DFT results

formula  symmetry  case  theory  remark  substitutional energy [eV]
monoclinic Al4CrPt2  C2/m, No. 12  Si substituting for Al (11-fold site), substitution level 1/24  MS-B86bl  doubtful: it includes the strain energy of another functional's geometry  1.01
tetragonal BaSe2Zn  P42/m, No. 84  In substituting for Zn, substitution level 1/8  r²SCAN+rVV10  doubtful: it includes the strain energy of another functional's geometry  1.77
tetragonal Hf3N5Zr2  I4/mmm, No. 139  O substituting for N (next to 1 Hf and 5 Zr), substitution level 1/25  BEEF-vdW  doubtful: it includes the strain energy of another functional's geometry  -1.48
2H-niobium diselenide  -  P substituting for Se, substitution level 1/16  LDA  doubtful: it includes the strain energy of another functional's geometry  1.17
thortveitite (scandium disilicate)  -  Bi substituting for Si, substitution level 1/8  MACE-MPA-0+D3(BJ) (machine-learned potential)  -  7.44
Sc2Rh5ZnB2  P4/mbm  Se substituting for B, 1 in 8  MACE-MPA-0 (machine-learned potential)  -  1.76
monoclinic MgNi6Ti5  C2/m, No. 12  Ta substituting for Ti (site 2 of 3), substitution level 1/10  HSE  -  0.61
pyrite-type PdN2  Pa-3  Zr substituting for Pd, 1 in 16  HSE  doubtful: it includes the strain energy of another functional's geometry  -2.00
zinc blende magnesium telluride  -  As substituting for Te, substitution level 1/16  GGA-PBEsol  -  2.10
Ti3SiN2  P63/mmc  Ge substituting for Si, 1 in 8  HSE  -  0.16
monoclinic As6Ga7InP2  Cm, No. 8  Sb substituting for As (site 3 of 6), substitution level 1/12  optB86b-vdW  doubtful: it includes the strain energy of another functional's geometry  0.54
B2 ruthenium aluminide  -  Re substituting for Al, substitution level 1/16  SevenNet-0 (machine-learned potential)  -  1.10
cubic AgBiSn  F-43m, No. 216  Hg substituting for Ag, substitution level 1/8  PET-OMat-S (machine-learned potential)  -  0.28
rhombohedral O6ScY3  R-3, No. 148  Ni substituting for Sc (site 1 of 2), substitution level 1/4  r²SCAN+rVV10  -  7.93
tetragonal tantalum phosphide  I41md, No. 109  Cl substituting for P, substitution level 1/18  GGA-PBEsol  doubtful  2.06
trigonal IrSn  P-3m1, No. 164  Mo substituting for Sn, substitution level 1/18  SOGGA  doubtful: it includes the strain energy of another functional's geometry  1.47
orthorhombic O7Si2SrTi  Cmcm, No. 63  Fe substituting for Si, substitution level 1/8  HSE  -  6.32
stannite Cu2HgSnSe4  I-42m  Pt substituting for Sn, 1 in 4  GGA-PBEsol  -  1.48
trigonal Ge2SSn4Te5  P3m1, No. 156  Sb substituting for Te (site 5 of 5), substitution level 1/20  LDA  -  0.46
trigonal Pb2Se2SnTe  P-3m1, No. 164  Bi substituting for Te, substitution level 1/4  LDA  doubtful: it includes the strain energy of another functional's geometry  1.23
triclinic Nb2S5Se3W2  P1, No. 1  Sb substituting for Se (site 3 of 3), substitution level 1/6  rVV10  -  1.97
tetragonal Ag3Br4Li  I-42m, No. 121  Zn substituting for Li, substitution level 1/4  HSE  doubtful: it includes the strain energy of another functional's geometry  3.16
Pb3O4  P42/mbc  Cd substituting for Pb (6-fold site), 1 in 12  SevenNet-l3i5 (machine-learned potential)  -  1.22
tetragonal MnMoV2  P4/mmm, No. 123  Re substituting for Mn, substitution level 1/8  AM05  doubtful: it includes the strain energy of another functional's geometry  -0.32
orthorhombic Hg3S4Se2Zn3  Pmm2, No. 25  Li substituting for Zn (site 3 of 3), substitution level 1/6  PET-OMat-S (machine-learned potential)  -  -0.12
double perovskite Ba2MgO6Te  -  Rb substituting for Ba, substitution level 1/8  r²SCAN+D3(BJ)+SOC  -  5.20
monoclinic AlFe5  C2/m, No. 12  Mn substituting for Fe (next to 8 Fe), substitution level 1/20  r²SCAN  -  0.43
monoclinic CdPb2Se4Sn  P2/m, No. 10  Al substituting for Cd, substitution level 1/4  r²SCAN  -  0.49
tetragonal Cd4S4TeZn  I-4m2, No. 119  As substituting for S (next to 4 Cd), substitution level 1/12  r²SCAN  -  2.20
tetragonal GeO8Zr3  I-42m, No. 121  Ti substituting for Zr (4-fold site), substitution level 1/6  r²SCAN  -  1.52
tetragonal PtSi2V2  P4/mbm, No. 127  Hf substituting for vanadium, substitution level 1/12  GGA-PBEsol  -  -0.76
monoclinic Ag8Cu4La  C2/m, No. 12  Pt substituting for Ag (14-fold site), substitution level 1/16  GGA-PBEsol  -  -0.59